First-principles data

DFT (r2SCAN) gives InMnTi$_2$ in P4/mmm, #123 (at a pressure of 4 GPa) a density of states within about 0.2 eV of the Fermi energy of 0.390 states/eV per atom and an average electron speed at the Fermi level of 2.618 10⁵ m/s.

DFT-PBEsol predicts that GaNa$_3$ in P4/mmm, #123 has a density of states within about 0.2 eV of the Fermi energy of 0.526 states/eV per atom and an average electron speed at the Fermi level of 6.704 10⁵ m/s.

BEEF-vdW gives NiPt$_4$RuSi$_4$ in Amm2, #38 (in the RuPt$_4$NiGe$_4$ lattice) a density of states within about 0.2 eV of the Fermi energy of 0.534 states/eV per atom.

r2SCAN+D3(BJ) predicts that Zr$_2$HfSTe$_5$ in Cm, #8 ((001)-plane biaxial strain: -1%) has a density of states within about 0.2 eV of the Fermi energy of 0.177 states/eV per atom, a ΔE vs. the undeformed cell of 1.097 meV/atom and an average in-plane normal stress (+ tensile, − compressive) of -0.539 GPa.

DFT (r2SCAN) gives Ti3Al7 in C2/m a density of states within about 0.2 eV of the Fermi energy of 0.443 states/eV per atom.

hybrid DFT (HSE06) gives VTi$_3$B$_4$ in Cm, #8 a density of states within about 0.2 eV of the Fermi energy of 0.301 states/eV per atom.

vdW-DF-C09 gives PdMn$_2$Cr in Fm-3m, #225 (remark: doubtful) a density of states within about 0.2 eV of the Fermi energy of 1.158 states/eV per atom, an average electron speed at the Fermi level of 2.595 10⁵ m/s, a spin polarization near the Fermi level of -10.91 % and a largest atomic spin magnetic moment of 3.232 Bohr magnetons.

DFT (r2SCAN) gives CaZn2Bi2 in P-3m1 a density of states within about 0.2 eV of the Fermi energy of 0.042 states/eV per atom.

HSEsol predicts that Ni$_5$CoPt$_4$ in P4/mmm, #123 has a density of states within about 0.2 eV of the Fermi energy of 0.390 states/eV per atom, a spin polarization near the Fermi level of -43.95 % and a largest atomic spin magnetic moment of 2.156 Bohr magnetons.

DFT (LDA) gives Al$_4$Ni$_3$Ru$_2$Ta in P4mm, #99 a density of states within about 0.2 eV of the Fermi energy of 0.545 states/eV per atom.

OFR2 predicts that W$_3$Ta$_5$ in R32, #155 has a density of states within about 0.2 eV of the Fermi energy of 1.048 states/eV per atom.

DFT-PBEsol gives Ni$_3$Ti in Pmmn, #59 (at a pressure of 5 GPa) (remark: doubtful: the average over energy may be far from the value at the Fermi level itself, and can even change the other way) a density of states within about 0.2 eV of the Fermi energy of 0.476 states/eV per atom.

SG4 gives Nb4Ir3Pt in P2/m (at 5 GPa) a density of states within about 0.2 eV of the Fermi energy of 0.781 states/eV per atom.

hybrid DFT (HSE06) gives RuMo$_2$ in P-3m1, #164 a density of states within about 0.2 eV of the Fermi energy of 0.857 states/eV per atom.

DFT (r2SCAN) predicts that NiCoW$_2$Nb$_4$ in R-3m, #166 ((0001)-plane biaxial strain: -1%) has a density of states within about 0.2 eV of the Fermi energy of 0.857 states/eV per atom, a spin polarization near the Fermi level of 1.31 %, a largest atomic spin magnetic moment of 1.607 Bohr magnetons, a ΔE vs. the undeformed cell of 4.389 meV/atom and an average in-plane normal stress (+ tensile, − compressive) of -3.775 GPa.

TM gives Ag$_4$Au$_3$ in Immm, #71 a density of states within about 0.2 eV of the Fermi energy of 0.267 states/eV per atom.

DFT (r2SCAN) predicts that TiZrBi in P4/nmm (on the lattice of ScZrBi) has a density of states within about 0.2 eV of the Fermi energy of 1.402 states/eV per atom, an elastic stiffness constant C$_{11}$ of 35.91 GPa, an elastic stiffness constant C$_{12}$ of 45.33 GPa, an elastic stiffness constant C$_{13}$ of 37.80 GPa, an elastic stiffness constant C$_{33}$ of 120.7 GPa and an elastic stiffness constant C$_{44}$ of 9.50 GPa.

DFT-PBEsol predicts that Hf3Ta2N5 in C2/m (+1.2% biaxial strain in the (001) plane) has a density of states within about 0.2 eV of the Fermi energy of 0.308 states/eV per atom, a ΔE vs. the undeformed cell of 5.342 meV/atom and an average in-plane normal stress (+ tensile, − compressive) of 6.659 GPa.

DFT-PBEsol predicts that GaCuF$_4$ in P-43m, #215 (at a pressure of 4 GPa) has a density of states within about 0.2 eV of the Fermi energy of 1.295 states/eV per atom.

LDA (VWN) gives Ir$_3$Si$_2$ in P-3m1, #164 ((0001)-plane biaxial strain: -1%) a density of states within about 0.2 eV of the Fermi energy of 0.209 states/eV per atom.

DFT-PBEsol predicts that SnGa$_3$Co$_4$ in P4/mmm, #123 (ε_[100] = +0.75%, uniaxial) has a density of states within about 0.2 eV of the Fermi energy of 0.683 states/eV per atom, a ΔE vs. the undeformed cell of 0.421 meV/atom and a uniaxial tensile stress (negative in compression) of 1.141 GPa.

r2SCAN+D3(BJ)-ATM+SOC predicts that W2N3 in P63/mmc has a density of states within about 0.2 eV of the Fermi energy of 0.367 states/eV per atom.

PBEsol+U gives Cu$_4$AuU in F-43m, #216 (remark: not the ground state) a density of states within about 0.2 eV of the Fermi energy of 2.988 states/eV per atom.

DFT-PBEsol predicts that CoGaF$_6$ in R-3, #148 (remark: doubtful: the average over energy may be far from the value at the Fermi level itself, and can even change the other way) has a density of states within about 0.2 eV of the Fermi energy of 0.767 states/eV per atom.

DFT (LDA) gives NbVCN in C2/m, #12 (at a pressure of 6 GPa) a density of states within about 0.2 eV of the Fermi energy of 0.389 states/eV per atom.

DFT-PBEsol predicts that InSe in I4/mmm, #139 ((001)-plane biaxial strain: -0.5%) has a density of states within about 0.2 eV of the Fermi energy of 0.176 states/eV per atom, an average electron speed at the Fermi level of 5.124 10⁵ m/s, a ΔE vs. the undeformed cell of 0.512 meV/atom and an average in-plane normal stress (+ tensile, − compressive) of -0.642 GPa.

TASK gives Al$_2$ZnNi$_5$ in Cmmm, #65 a density of states within about 0.2 eV of the Fermi energy of 0.261 states/eV per atom.

LDA+SOC predicts that Ga$_3$BN$_2$P$_2$ in P3m1, #156 (at a pressure of 3 GPa) has a density of states within about 0.2 eV of the Fermi energy of 0.099 states/eV per atom.

hybrid DFT (HSE06) predicts that OsRhPtNi in Pmmm (+1.2% biaxial strain in the (010) plane) has a density of states within about 0.2 eV of the Fermi energy of 0.802 states/eV per atom and an average electron speed at the Fermi level of 6.190 10⁵ m/s.

DFT (r2SCAN) predicts that PdZr$_2$Si$_2$ in Immm, #71 (ε_[010] = +2%, uniaxial) has a density of states within about 0.2 eV of the Fermi energy of 0.563 states/eV per atom, a ΔE vs. the undeformed cell of 4.318 meV/atom and a uniaxial tensile stress (negative in compression) of 4.052 GPa.

DFT (r2SCAN) predicts that Cu$_3$CS$_4$ in I-42m, #121 has a density of states within about 0.2 eV of the Fermi energy of 0.628 states/eV per atom.

HLE17 predicts that Rb2WBr6 in Fm-3m (on the lattice of Rb2UBr6) has a density of states within about 0.2 eV of the Fermi energy of 1.614 states/eV per atom.